Simulation summary

V3B4 (Immm, orthorhombic) (averaged over orientations, single crystal with fully diffuse surfaces) was studied in r²SCAN + a Boltzmann size-effect model (remark: not checked against measurements; its bulk resistivity comes from a calculation that missed its lab check), where its resistivity of a 5 nm wide square wire at 295 K equals 28.5 μΩ-cm, its resistivity of a 10 nm wide square wire at 295 K equals 19.1 μΩ-cm, its resistivity of a 20 nm wide square wire at 295 K equals 14.4 μΩ-cm and its resistivity of a 50 nm wide square wire at 295 K equals 11.7 μΩ-cm.
Within PBEsol + Kubo-Greenwood, random substitution of tantalum by tungsten in ditantalum nitride (P-3m1, trigonal) (3.0 per 100 lattice sites, or 5% of the Ta sites, atoms at rest, averaged over directions) (remark: not checked against measurements; the extrapolation to zero broadening is over 20% unsure) is found to have a ρ0 of 8.2 μΩ-cm and a residual electrical resistivity normalized by defect concentration of 2.7 μΩ cm per % of sites.
Within r²SCAN+rVV10, the ligand transfer F* + SiCl2(CH3)2 → Cl* + SiFCl(CH3)2, which hands Cl to a top Si atom (originally bonded to 3 O and 1 F) on α-cristobalite SiO2(101) with 4.9 F per nm² (1.63 nm² cell) is found to have a ΔE_ZPE for the barrier measured from the adsorbed state of -0.01 eV, a zero-point correction to the apparent activation barrier, measured from the separated reactants of 0.01 eV, a zero-point correction to the adsorption energy before reaction of 0.02 eV and a change in zero-point energy from the separated reactants to the separated products of -0.01 eV.
the gas-phase dissociative ionization e⁻ + CHBrI → CHI + Br⁺ + 2 e⁻ was studied in ωB97M-V//ωB97X-D3(BJ) (remark: not checked against measurements; a ground state's spin is unsure), where its thermochemical threshold Eth(0 K) equals 14.71 eV.